Computed values

Compound; Space group; Case; Method; Result
CdZn3S3Se; R3m; -0.5% uniaxial strain along [0001]; PBEsol; "strain energy Es 0.198 meV per atom; tension-positive uniaxial stress -0.480 GPa"
Ba2TiSnO6; P4/mmm; +3% biaxial strain in the (001) plane, other dimensions held; PBEsol; "strain energy Es 26.10 meV per atom; mean biaxial stress (tension positive) 9.809 GPa"